First-principles data

compound; system; functional; remark; log10 of the rate constant in cm³ molecule⁻¹ s⁻¹ (100 °C, high-pressure limit); log10 of the rate constant in cm³ molecule⁻¹ s⁻¹ (200 °C, high-pressure limit); log10 of the rate constant in cm³ molecule⁻¹ s⁻¹ (300 °C, high-pressure limit); log10 of the rate constant in cm³ molecule⁻¹ s⁻¹ (400 °C, high-pressure limit)
IrCl(CO)3 + SiH2Cl2 → IrH(SiHCl2)Cl(CO)3 (gas phase, oxidative addition); -; transition-state theory with Eckart tunneling on r²SCAN-D4//ωB97X-D3(BJ); "the same calculation in ωB97M-V missed its lab check on rates; may be far slower at low pressure"; -16.9; -16.6; -16.3; -16.1
gas-phase reaction Hf(CH3)2Cp2 + Si(NH2)4 → Hf(CH3)2(NH2)Cp + Si(NH2)3(cyclo[CHCHCHCHCH]); "second reactant: a molecular model of an amino group; surface modeled: silicon nitride"; transition-state theory with Eckart tunneling on ωB97M-V//ωB97X-D3(BJ); "not checked against measurements; another of the model's groups binds in the highest saddle, which may lie too low; a lower saddle may exist"; -35.8; -31.7; -29.0; -27.1
Al(CH3)3 + CF3 → Al(CH2)(CH3)2 + CHF3 (abstraction, gas phase); -; transition-state theory with Eckart tunneling on ωB97M-V//ωB97X-D3(BJ); -; -17.6; -17.0; -16.5; -16.2
homogeneous gas-phase protolytic reaction between Ti(CH3O)2F2 and CH3OH producing Ti(CH3O)3F and HF; -; transition-state theory with Eckart tunneling on ωB97M-V//ωB97X-D3(BJ); this method missed its lab check on rates; -18.2; -17.5; -17.0; -16.6